compound, space group, system, theory, remark, result
an N dangling bond (backed by two Ga and one Al) with added H near the interface of Si3N4 on the polar faces of Al0.25Ga0.75N, -, "1.0 Å into the Al0.25Ga0.75N from interface 2, the N face, (000-1), of Al0.25Ga0.75N against Si3N4", r²SCAN, one site in one model; the defect moves or rebonds away from this site; a lower structure may be missing; not checked against measurements, binding energy (positive if bound) relative to interstitial H 5.8 Å into the Al0.25Ga0.75N (Fermi level at mid-gap of Al0.25Ga0.75N) 1.29 eV; binding energy (positive if bound) relative to interstitial H 5.8 Å into the Al0.25Ga0.75N (Fermi level at the CBM of Al0.25Ga0.75N) 0.77 eV
baddeleyite-type HfO₂, -, "Ti–Mg complex (Ti_Hf–Mg_Hf), μ_tot(q = -2) = 0 μB, μ_tot(q = -3) = 1 μB", r²SCAN, the pair isn't bound at some charges; the host also self-traps holes; such energies were too low in their lab check, vertical emission energy if radiative (hole capture at charge -3) 2.99 eV
monoclinic ZrO2, P21/c, "Cl on O's site next to Sc on Zr's site, charge +1, spin 1/2, on the O site with 3 Zr at a mean 2.09 Å, about C1 symmetry, nucleus: O with 3 Zr at 2.04 to 2.17 Å, 2.65 Å from the atom with the most spin", r2SCAN on HSE06 geometries, this charge is never the stable one; in a test radical the isotropic part was over 25% off the all-electron value, isotropic ¹⁷O hyperfine coupling a -12.2 MHz; axial ¹⁷O hyperfine coupling b (A∥ = a + 2b) -10.7 MHz
the reaction CH3CH2I* → C2H5* + I* on Ir(111) precovered with 4.8 I per nm², -, 1.03 nm² cell, optB88-vdW//rev-vdW-DF2, not checked against measurements, reaction energy (each species adsorbed separately) -0.60 eV
N vacancy with added H near the Al₂SiO₅/GaN(0001) interface, -, "distance from interface 1 1.5 Å, within GaN, (0001) Ga-face in contact with Al₂SiO₅", HSE06, one site in one model; the defect moves or rebonds away from this site; the passivant doesn't stay bonded at the defect; not checked against measurements, binding energy (positive if bound) relative to a free H atom (charge +1 before and after) 1.21 eV
4H-SiC, P63mc, "Be on Si's site next to P on Si's site, 4H polytype, charge 0, spin 1/2, on the hexagonal site of Si and the quasi-cubic site of Si, about C1 symmetry, nucleus: C with 3 Si at 1.86 Å, with the most spin", r2SCAN on HSE06 geometries, -, net spin on the atom (in its Voronoi cell) 0.544 electrons
RhCl(CO)₂* dissociation to Rh(CO)₂* and Cl* on the Al/Rh-terminated RhAl(110) surface with 15.8 preadsorbed Rh atoms per nm², -, supercell area of 1.01 nm², rev-vdW-DF2, this method missed its lab check on clean surfaces' barriers, energy of the transition state relative to the gas-phase reactant -3.98 eV
amorphous In-Ga-Zn-O (In:Ga:Zn = 2:3:1), -, "O atom (bonded to 1 In and 1 Ga at 1.79 to 2.01 Å), quenched, defect-free, sample ID 6", r²SCAN, such values missed their lab check; a learned potential made the glass, quadrupole coupling C_Q of ¹⁷O -6.37 MHz; field-gradient asymmetry η 0.68
amorphous SiO2 with 4.1 OH per nm², -, "band of the bend of OH bonded to Si (mixed with the Si-O stretch of OH bonded to Si; the higher in wavenumber of 2 such; one mode per cell) at the reacting site before the step O-H* + O-HfBr3* → (O)2HfBr2* + HBr (earlier: HfBr4 binds at O-H and loses Br as HBr), 1.5 nm² cell", PBEsol, "not checked against measurements; one small patch, and a learned potential made the glass", "infrared intensity (per cell, field normal to the surface) 6.6 km/mol"
dissociation of adsorbed O₂ into 2 adsorbed O atoms on Rh(211) at an EtCp coverage of 1.7 nm⁻², -, supercell area of 1.78 nm², harmonic transition-state theory on RPBE//rev-vdW-DF2, any barrier to entering the layer is left out, "log10 of the reaction probability per collision from the gas (300 °C, if the layer doesn't block it) 0.0"
hydroxylated anatase TiO₂(001) slab with 4.7 terminally bound OH per nm² of surface, -, "Br atom (bonded to Hf, and to Ti of the surface; one of 4 alike) of intact adsorbed HfBr4, adsorbed at an areal density of 0.78/nm²", HSE06 ΔSCF on r2SCAN+rVV10 geometries, "its lab check passed, but had no case like this; the real surface's full reconstruction is left out", "core-level Br 3d5/2 binding energy (from the vacuum level of the adsorbate-free surface, calibrated to one measured line) 74.21 eV"
the reaction MoO2(acac)2(g) + 5/6 NH3(g) → Mo(s) + 7/4 Hacac(g) + 5/4 CO(g) + 5/12 N2(g) + 5/4 H2O(g), -, "Hacac: acetylacetone (enol), acac: acetylacetonate", optB88-vdW//rev-vdW-DF2, "this method missed its lab check, putting depositions too far uphill", electronic reaction energy 3.45 eV; reaction free energy with each gas at 1 bar (200 °C) 1.09 eV; reaction free energy with each gas at 1 bar (300 °C) 0.64 eV; reaction free energy with each gas at 1 bar (400 °C) 0.20 eV
an SnS-type monolayer of SiSe, -, "lowest form kept from a search in a 2×2 cell, on the polar form's lattice, space group P1", r2SCAN+rVV10, "not checked against measurements; only roughly relaxed, and may have returned to the polar or another known form", magnitude of the electrostatic potential step across it 0.15 V; thickness between its outer atomic planes 4.03 Å
bare Pt(111) facet, -, "reaction MoCl5 → MoCl4* + Cl* (dissociative adsorption), 1.07 nm² supercell", r2SCAN+rVV10, this method missed its lab check on barriers; its electronic state is in doubt, activation barrier (from the adsorbed state) 0.18 eV; transition-state energy (relative to the separated reactants) -3.11 eV; reverse barrier 0.31 eV
amorphous InGaZnO4, -, "In atom (bonded to 5 O; 3.44 Å from the defect) at interstitial H (charge +1; as a hydroxyl; nearest metals Zn at 2.6 Å, In at 2.6 Å, Ga at 2.6 Å, In at 2.7 Å and Zn at 2.8 Å)", LAK on r2SCAN geometries, "such values missed their lab check, which had only other elements; a learned potential made the glass; includes a lasting rearrangement of the glass", quadrupole coupling C_Q of ¹¹⁵In -171 MHz
"SiMe3Cl adsorbed on hydroxylated α-Al2O3(0001), with 5.1 terminal OH and 5.1 bridging OH per nm²", -, "adsorbed as the whole molecule, 0.73 per square nanometre", ωB97M-V//r2SCAN+rVV10, "not checked against measurements; at best metastable, as a reacted form is lower in r2SCAN+rVV10", adsorption energy (negative if bound) -0.45 eV
gas-phase reaction Al(CH3CH(CH3)O)(CH3)2 + Si(OH)3(Si(OH)3) → Al(CH3CH(CH3)O)(Si(OH)3)(CH3) + Si(OH)3(CH3), -, "second reactant: a molecular model of an oxygen vacancy, which is an Si-Si bond; surface modeled: silica", PBE0-D3(BJ)//ωB97X-D3(BJ), "not checked against measurements; another of the model's groups binds in the highest saddle, which may lie too low; a lower saddle may exist", "transition-state enthalpy at 298 K (relative to the separated reactants, singlet path, step 2 of 2) -33.0 kJ/mol"
ZnTe, F-43m, interstitial Cr, DD-RSH-CAM, "a lower state may be missing; the guest may have taken a host atom's site; spin-orbit coupling matters here, and is left out; less sure for a partly filled d or f shell; a charge may not be stable; this method missed its lab check", transition level above valence band (0/-1) 2.53 eV; transition level below conduction band (0/-1) 0.27 eV
TiSi2, Cmcm, "dissolved Be, rich limits set by the pure elements or spontaneous vacancies, ignoring other compounds", RPBE on r2SCAN geometries, the same calculation in r2SCAN missed its lab check, "equilibrium activation energy of diffusion by Si vacancies, from its most stable site (Ti-rich) 1.25 eV; equilibrium activation energy of diffusion by Si vacancies, from its most stable site (Si-rich) 1.94 eV"
CH3C(CH)C(CH2)CH3 adsorbed on Al/Ru-terminated RuAl(110), -, -, rev-vdW-DF2, -, net Bader charge on the adsorbate -0.91 e; work function change on adsorption (one adsorbate per 1.01 nm²) -0.86 eV; highest harmonic wavenumber of the adsorbate 3022 cm-1
In-Ga-O in the amorphous phase (In:Ga at. ratio 1:1), -, "In atom (bonded to 5 O at 2.08 to 2.26 Å) (the higher in coupling of 2 such), quenched, defect-free, sample ID 8", HSE06 on r2SCAN geometries, "such values missed their lab check, which had only other elements; a learned potential made the glass", quadrupole coupling C_Q of ¹¹⁵In 253 MHz
As replacing Si at the metastable variant of the coincidence interface between C54-phase TiSi₂(001) and wurtzite AlN(0001̄) with N termination, -, "one solute atom in 0.79 nm², cells matched 4:9 at the surfaces, in-plane twist 0.1°, AlN strains 2.5% and 1.9%, abc setting ordered shortest to longest", PBEsol, "not checked against measurements; an idealized interface, with no sites tried inside the AlN; the clean interface may be only metastable", segregation energy from a substitutional site in bulk TiSi2 (negative if bound) (most stable site) -0.14 eV
ZnTe (F-43m) with Br on 3.12% of the Te sites (5.6×10²⁰ cm⁻³), -, "periodic array of neutral dopants, at the undoped r2SCAN+rVV10 lattice, no spin-orbit coupling", r²SCAN, not checked against measurements; the sampled k-points may miss some valleys, Fermi level above the conduction band edge (undoped host with as many electrons in jellium) 0.576 eV
bare Cu(110), -, "band of the antisymmetric N-C stretch of CH3 bonded to N (mixed with the rock of CH3 bonded to N; one mode per cell) at the reacting site after the step SiMe3(NMe2) → SiMe3* + NMe2*, 1.1 nm² cell", PBEsol, the product may have lower forms, mean length of the stretching bonds 1.457 Å
amorphous In-Ga-Zn-O (In:Ga:Zn = 5:1:3), -, "O atom (bonded to 3 In and 1 Zn; 3.27 Å from the defect) at interstitial H (charge -1; as a hydroxyl; nearest metals In at 2.3 Å, Zn at 2.5 Å, In at 2.5 Å, In at 2.7 Å and Zn at 3.0 Å)", r²SCAN, "not checked against measurements; a learned potential made the glass; metals trap two of the electrons, and in HSE06 such forms are almost never as stable as charge +1; includes a lasting rearrangement of the glass; without the cell's charged background, about 0.2 eV higher per unit of positive charge; with the core hole its sign may differ", initial-state O 1s binding-energy shift (relative to its element's mean in the defect-free film) 0.75 eV; initial-state O 1s binding-energy shift (relative to the same atom without the defect) 0.11 eV
"the aqueous conversion of [Co(C2H6NO)(H2O)4]²⁺ (octahedral, singlet, ligand bound by 1 alcohol O and 1 amine N) to [Co(C2H6NO)(H2O)4]²⁺ (octahedral, quintet, ligand bound by 1 alcohol O and 1 amine N)", -, "ligand, in any protonation state: ethanolamine", ωB97M-V/SMD//B3LYP-D4 with no outer waters, not checked against measurements, standard Gibbs energy change at 25 °C 31.6 kJ/mol
"slab of Ge(100)-(2×1) with one OH and one H bonded to every dimer, OH lining one side of the row and H the other", -, "etch step (*Ge)2(*GeH)Ge(OH) + HF(g) → (*Ge)2(*GeH)GeF + H2O(g) (HF replacing OH), at the Ge that loses its 1.80 Å bond, starting from O at 1.80 Å and Ge at 2.44, 2.45, 2.52 Å, 1.28 nm² surface cell", r2SCAN+rVV10, -, zero-point correction to the activation barrier (from the adsorbed state) 0.00 eV; zero-point correction to the transition-state energy (relative to the separated reactants) 0.09 eV; zero-point correction to the adsorption energy before reaction 0.09 eV; zero-point correction to the reaction energy (from the separated reactants to the separated products) 0.02 eV
Au, Fm3̄m, "interstitial Cl diffusion, exposed to Cl₂ at 1 bar, extrapolated from infinite dilution, ignoring compound formation", r2SCAN + harmonic transition-state theory, "not checked against measurements; the small cell strains the interstitial, raising its energy; the small cell strains the saddle, raising its energy; the barrier differs much at the rougher settings that chose the path", log10 of the permeability in atoms/(m s) (100 °C) -26.9; log10 of the permeability in atoms/(m s) (400 °C) -6.6; log10 of the permeability in atoms/(m s) (800 °C) 2.8
silicon monovacancy near the interface of Al₂O₃ with the (001) face of silicon, -, "3.0 Å into the Si from interface 2, the lower (001) face of Si against Al2O3, at a site bonded to 4 Si", HSE06, one site in one model; one charge is only metastable; includes a wider rearrangement of the stack; not converged with the cell's size; an unsure charge correction; this method missed its lab check, transition level above valence band of Si (-2/-4) 1.18 eV; transition level below conduction band of Si (-2/-4) -0.05 eV; transition level above valence band of amorphous Al2O3 (-2/-4) 4.59 eV; transition level below conduction band of amorphous Al2O3 (-2/-4) 0.84 eV
saddle point for the gas-phase Hf(CH₃O)(NH₂)₃ + NH₃ → Hf(NH₂)₄ + CH₃OH protonolysis reaction, -, singlet reaction channel, ωB97X-D3(BJ), -, magnitude of the imaginary frequency 726 cm-1; total Hirshfeld charge on the first reactant's atoms 0.00 e
a-Al₂O₃/a-InGaZnO₄ stack, -, "O atom (bonded to 1 H at 0.96 Å, 1 Ga at 2.07 Å, 1 In at 2.21 Å and 1 Zn at 2.29 Å; bonded to the added H; 0.9 Å into the amorphous InGaZnO4 from the interface) at an O vacancy with added H (charge +3; 0.4 Å into the amorphous InGaZnO4 from the interface) in a stack", HSE06 ΔSCF, atoms' shifts narrowly missed their lab check; one small model of the interface; includes a wider rearrangement of the stack; an unsure alignment; atoms move off their sites; the passivant doesn't stay bonded at the defect, core-level O 1s binding-energy shift (relative to the same atom without the defect) 2.67 eV
2H-AlN, -, "vacancy–S complex (V_N–S_N), charge -1, spin 1/2, about C1 symmetry, nucleus: N with 4 Al at 1.86 to 1.97 Å, 4.7 Å from the atom with the most spin", HSE06, -, net p spin on the atom (in its PAW sphere) 0.021 electrons